DFT results

Q: What does DFT (r2SCAN) give for Au8ZnIn2 [Immm, no. 71]?
A: The mean imaginary part of the interband dielectric function from 800 to 2500 nm is 44.